optB86b-vdW gives a (001) film of Na2TiO3 (about 8 Å thick, with Li for the outermost Na) a CBM depth below vacuum of 2.82 eV.
HSE06 predicts that a (112̄0)-oriented trigonal ordered AlP₀.₂₅As₀.₂₅Sb₀.₅ surface (P3m1) (thickness t = 4.1 Å) has a CBM depth below vacuum of 3.54 eV.
r2SCAN+D3(BJ) gives a 2D sheet of monoclinic Ga₃SeS₂ (Cm) (2-layer-thick film) (remark: doubtful) a CBM depth below vacuum of 3.51 eV.
GGA-PBEsol gives the (010) surface of Ga2Al3AsSb4 (Cm) (8.6 Å film) a CBM depth below vacuum of 4.14 eV.
HSE06 gives a (001)-oriented monoclinic VGe₂O₆ surface (C2/c) (thickness t = 5.2 Å) (remark: doubtful) a CBM depth below vacuum of 5.28 eV.
PBEsol+D3(BJ) gives a 2D sheet of rhombohedral CdCl₂ (cadmium dichloride) (R3̄m) (1-layer) a CBM depth below vacuum of 3.96 eV.
GGA-PBEsol gives a (100)-oriented tetragonal CuGa₂AsTe₂ surface (I4̄m2) (thickness t = 4.2 Å) a CBM depth below vacuum of 3.90 eV.
MVS gives a (100)-oriented orthorhombic CsAgSe₄ surface (P2₁2₁2₁) (thickness t = 8.6 Å) a CBM depth below vacuum of 3.94 eV.
r²SCAN predicts that a (001)-oriented monoclinic RbNaCdO₂ surface (C2/c) (thickness t = 9.6 Å) has a CBM depth below vacuum of 1.90 eV.
HSE06 predicts that a (010)-oriented monoclinic Ba₂CaUO₆ surface (P2₁/c) (thickness t = 6.1 Å) has a CBM depth below vacuum of 1.96 eV.
HISS gives a (010)-oriented orthorhombic ordered Mg₀.₅Zn₀.₅Te surface (Pna2₁) (thickness t = 8.9 Å) a CBM depth below vacuum of 2.86 eV.
GGA-PBEsol predicts that the (11-20) surface of MgCdTe2 (R3m) (6.9 Å film) has a CBM depth below vacuum of 3.55 eV.